Calculations on an adlayer of RuCp on Ru(0001) (1.02 nm² cell) with rev-vdW-DF2 (remark: not checked against measurements) yield an E_f per adsorbate at 1.0 nm⁻² (average, referenced to Ru(s), CH₄(g) and H₂(g)) of 4.95 eV, an E_f per adsorbate at 2.0 nm⁻² (average, referenced to Ru(s), CH₄(g) and H₂(g)) of 5.02 eV, an E_f per adsorbate at 2.9 nm⁻² (average, referenced to Ru(s), CH₄(g) and H₂(g)) of 5.02 eV and an E_f per adsorbate at 3.9 nm⁻² (average, referenced to Ru(s), CH₄(g) and H₂(g)) of 5.13 eV. With DD-RSH-CAM, we obtain for a substitutional Bi impurity at the Se site in 2H-tungsten diselenide (space group P6₃/mmc, No. 194) (remark: spin-orbit coupling matters here, and is left out; this method missed its lab check) a trap level E_t − E_v (1-/0) of 0.29 eV and a trap depth E_c − E_t (1-/0) of 1.22 eV. With HSE06 ΔSCF, we obtain for a C atom (bonded to 3 Si at 1.79 to 1.81 Å; 0.0 Å from the defect's centre; 0.8 Å into the 4H-SiC from the interface) at a C dangling bond (backed by three Si) (charge -1; 0.8 Å into the 4H-SiC from the interface) in a stack of SiO₂/4H-SiC(112̄0) (remark: atoms' shifts narrowly missed their lab check; one small model of the interface) a C 1s core-level shift relative to the mean binding energy inside defect-free 4H-SiC of -2.05 eV. Calculations on Er-substituted Pbca Hf₀.₅Zr₀.₅O₂ (antipolar orthorhombic), Er/(all cations) = 12.5%, compensating O vacancy site fraction = 3.12% (zero pressure, one Hf₁₄Zr₁₄Er₄O₆₂ SQS) with r²SCAN (remark: not checked against measurements) yield a min(a_pc, b_pc, c_pc) of 5.072 Å, an intermediate-length cell edge in the pseudocubic setting of 5.136 Å and a longest pseudocubic axis of 5.266 Å. With r2SCAN+rVV10, we obtain for Ta(NtBu)(NEt2)3 adsorbed on 4H-SiC(0001), with one OH on each top Si atom (associative (non-dissociative) adsorption at 0.56 nm⁻²) (remark: not checked against measurements; an idealized termination) an electronic adsorption energy ΔE_ads, exothermic negative of -0.99 eV. With ωB97M-V//ωB97X-D3(BJ), we obtain for gaseous Ta(NtBu)(NEt2)3 (name: (tert-butylimido)tris(diethylamido)tantalum (TBTDET)) (remark: not checked against measurements; the ion is at best metastable) an EA_adiab of -0.30 eV and a vertical electron detachment energy of the anion of 0.72 eV. With optB88-vdW on rev-vdW-DF2 geometries, we obtain for an ordered monolayer of the carboxylic acid C12H24O2 (R-COOH → RCOO* + ½ H2, R = undecyl) on clean Co(0001) (coverage 5.44 molecules nm⁻², 2 per surface cell) (remark: this kind of calculation missed its lab check; such changes were mostly too negative; noisy by about 0.05 eV) a coating-induced work function change of -1.55 eV. Calculations on rutile TiO2 with 1 Sb for Ti and 1 N for O in 8 formula units (lowest arrangement found, stress-free, space group Imm2, the ideal rutile cell's axes a ≤ b) with GGA-PBEsol (remark: not checked against measurements; functionals disagree on how polar it is; the cell is polar, so this may be a frozen ferroelectric's response; undoped rutile TiO2 comes out much too soft; includes local shifts around the defects) yield a P_ion (formal charges) of 3.4 μC cm⁻².